DFT results

DFT (LDA) predicts that AlN (wurtzite), Y content 33.3% of cation sites ((0001) film at -2% biaxial strain, one quasi-random Al32Y16N48 cell, single domain) (remark: the same calculation in r2SCAN+rVV10 missed its lab check) has a d33,eff of a clamped film along the film normal of 7.22 pm/V.

r²SCAN+rVV10 gives (Mg, Zr)-codoped w-AlN with Mg on 8.33% and Zr on 8.33% of cation sites ((0001) film at 0% biaxial strain, one quasi-random Al40Mg4Zr4N48 cell, single domain) (remark: this method missed its lab check) a d33,eff of a clamped film along the film normal of 6.31 pm/V.

r²SCAN+rVV10 gives cation-codoped polar orthorhombic ZrO2 containing Y (6.25% of cation sites) and Nb (6.25% of cation sites) ((001) film at +2% biaxial strain, one quasi-random Zr28Y2Nb2O64 cell, single domain, axis 1 the long one and 3 along the polarization as counted from fluorite) (remark: not checked against measurements) a d33,eff of a clamped film along the film normal of -7.45 pm/V.

DFT (PBEsol) gives AlN (wurtzite), B content 4.17% of cation sites ((0001) film at -2% biaxial strain, one quasi-random Al46B2N48 cell, single domain) (remark: the same calculation in r2SCAN+rVV10 missed its lab check) a d33,eff of a clamped film along the film normal of 2.82 pm/V.